Simulation summary

formula, symmetry, case, theory, result
TiW2Mn, F-43m, -, BLYP, DOS within ~0.2 eV of E_F 0.641 states/eV per atom; mean magnitude of the group velocity on the Fermi surface 4.596 10⁵ m/s
Hf2SnS3Se3, P3m1, -, r2SCAN+rVV10, calculated widest gap in the density of states around E_F 0.504 eV; calculated energy gap between occupied and unoccupied states 0.504 eV
Ir5Rh4, Immm, "(001) facet, 11.4 Å thick film", r2SCAN, surface formation energy 3.1 J m⁻²
Hf6FeSn2, P-62m, -, LDA, DOS within ~0.4 eV of E_F 0.908 states/eV per atom
Hg2Zn5S6Se, Cm, "N substituting for S (site 1 of 6), 8.33% N", HSE06, calculated widest gap in the density of states around E_F 1.705 eV; calculated energy gap between occupied and unoccupied states 0.000 eV
Sr2Cu3InSn4, C222, "yttrium atom occupying a strontium lattice site, 1-in-6 replacement", HSE06, DOS within ~0.4 eV of E_F 0.226 states/eV per atom
Co4Pt3, I4/mmm, "(101) facet, 7.9 Å thick film", PBEsol+DMFT, calculated electronic band gap 0.0 eV
PtNi6Zn2, C2/m, "(100) facet, 15.1 Å thick film", HISS, DOS within ~0.2 eV of E_F 0.187 states/eV per atom; spin polarisation in the vicinity of the Fermi level -2.99 %; max. atomic spin moment m_s 0.998 μ_B
La2Cu3GaGe4, P-4m2, "indium atom occupying a germanium lattice site (site 1 of 3), 1-in-16 replacement", SOGGA, DOS within ~0.4 eV of E_F 0.280 states/eV per atom
Sc2Zr2Ag, I4/mmm, "neutral Zr vacancy, 25-atom cell, from the pure elements", r2SCAN, ΔE_f 2.3 eV
YLu2ScO6, R3, "phosphorus atom occupying an oxygen lattice site (site 1 of 2), 1-in-24 replacement", DD-RSH-CAM, calculated energy gap between occupied and unoccupied states 2.588 eV; net magnetic moment of the simulation cell (spin only) 1 μ_B; max. atomic spin moment m_s 0.467 μ_B
Ag5Ge2O6, P-31m, "neutral vacancy on the silver sublattice (10-fold site), 39-atom supercell", AM05, DOS within ~0.4 eV of E_F 0.127 states/eV per atom